{"formula": "tetragonal Au4La2Ge3Sb", "sg": "No. 115", "xc": "DFT-r2SCAN", "orbital-resolved DOS at E_F for Sb 5p (eV⁻¹ per Sb atom)": 0.33}
{"formula": "orthorhombic SbTe3", "sg": "No. 47", "xc": "r2SCAN+rVV10", "orbital-resolved DOS at E_F for Sb 5s (eV⁻¹ per Sb atom)": 0.061, "orbital-resolved DOS at E_F for Sb 5p (eV⁻¹ per Sb atom)": 0.35, "orbital-resolved DOS at E_F for Te 5s (eV⁻¹ per Te atom)": 0.031, "orbital-resolved DOS at E_F for Te 5p (eV⁻¹ per Te atom)": 0.56}
{"formula": "orthorhombic AlZn2Ag5", "sg": "No. 55", "xc": "DFT-r2SCAN", "orbital-resolved DOS at E_F for Ag 4d (eV⁻¹ per Ag atom)": 0.040, "orbital-resolved DOS at E_F for Zn 3d (eV⁻¹ per Zn atom)": 0.005, "orbital-resolved DOS at E_F for Al 3p (eV⁻¹ per Al atom)": 0.44}
{"formula": "monoclinic Al4In2La3", "sg": "No. 12", "xc": "DFT-r2SCAN", "orbital-resolved DOS at E_F for La 5d (eV⁻¹ per La atom)": 0.91, "orbital-resolved DOS at E_F for La 4f (eV⁻¹ per La atom)": 0.056, "orbital-resolved DOS at E_F for In 5s (eV⁻¹ per In atom)": 0.011, "orbital-resolved DOS at E_F for In 5p (eV⁻¹ per In atom)": 0.20, "orbital-resolved DOS at E_F for Al 3p (eV⁻¹ per Al atom)": 0.25}
{"formula": "monoclinic Ni3FeGe", "sg": "No. 15", "xc": "DFT-r2SCAN", "orbital-resolved DOS at E_F for Fe 3d (eV⁻¹ per Fe atom)": 0.40, "orbital-resolved DOS at E_F for Ni 3d (eV⁻¹ per Ni atom)": 0.47, "orbital-resolved DOS at E_F for Ge 4s (eV⁻¹ per Ge atom)": 0.036, "orbital-resolved DOS at E_F for Ge 4p (eV⁻¹ per Ge atom)": 0.25}
{"formula": "monoclinic PdIrCa4", "sg": "No. 15", "xc": "DFT-r2SCAN", "orbital-resolved DOS at E_F for Ca 3d (eV⁻¹ per Ca atom)": 0.29, "orbital-resolved DOS at E_F for Ir 5d (eV⁻¹ per Ir atom)": 0.18, "orbital-resolved DOS at E_F for Pd 4d (eV⁻¹ per Pd atom)": 0.060}
{"formula": "monoclinic Pd3NiZrHf2As4", "sg": "No. 6", "xc": "DFT-r2SCAN", "orbital-resolved DOS at E_F for Hf 5d (eV⁻¹ per Hf atom)": 0.18, "orbital-resolved DOS at E_F for Zr 4d (eV⁻¹ per Zr atom)": 0.28, "orbital-resolved DOS at E_F for Ni 3d (eV⁻¹ per Ni atom)": 0.17, "orbital-resolved DOS at E_F for Pd 4d (eV⁻¹ per Pd atom)": 0.061, "orbital-resolved DOS at E_F for As 4s (eV⁻¹ per As atom)": 0.004, "orbital-resolved DOS at E_F for As 4p (eV⁻¹ per As atom)": 0.062}
{"formula": "monoclinic PtCo3", "sg": "No. 12", "xc": "DFT-r2SCAN", "orbital-resolved DOS at E_F for Co 3d (eV⁻¹ per Co atom)": 0.74, "orbital-resolved DOS at E_F for Pt 5d (eV⁻¹ per Pt atom)": 0.32}